## clean W(110) surface, pentakis(dimethylamido)tantalum adsorbed on a full inhibitor layer of acetylacetone (enol) (bound by Hacac → C5H7O2* + ½ H2; 2.7 per nm²), less one molecule per cell,, 1.48 nm² supercell
optB88-vdW//r²SCAN+rVV10 results
remark: not checked against measurements
molecular adsorption energy (negative if bound): -1.19 eV

## amorphous SiO2 with 4.1 OH per nm², MoO2Cl2 adsorbed on a full inhibitor layer of butyl(dimethylamino)dimethylsilane (bound by SiMe2(nBu)(NMe2) + H* → SiC6H15* + C2H7N; 2.1 per nm²), 1.45 nm² cell
rev-vdW-DF2//r²SCAN+rVV10 results
remark: not checked against measurements; one patch of a glass that a learned potential made; the slab has a lower form
molecular adsorption energy (negative if bound): -0.46 eV

## clean Ru(0001) surface, H2O adsorbed on a full inhibitor layer of methoxytrimethylsilane (bound by SiMe3(OMe) → SiC4H11O* + ½ H2; 2.5 per nm²), 1.57 nm² supercell
RPBE//r²SCAN+rVV10 results
remark: r2SCAN+rVV10 missed its lab check on layers' densities and losses; includes a rearrangement of the surface; some of the layer's molecules broke further as it was packed
molecular adsorption energy (negative if bound): 0.20 eV

## NH$_2$/NH-terminated amorphous Si$_3$N$_4$ (4.3 NH$_2$/nm², 4.3 NH/nm²), MoO2Br2 adsorbed, 1.16 nm² supercell
HSE06-D3(BJ)//r²SCAN+rVV10 results
remark: not checked against measurements; one patch of a glass that a learned potential made; the slab has a lower form
molecular adsorption energy (negative if bound): -1.79 eV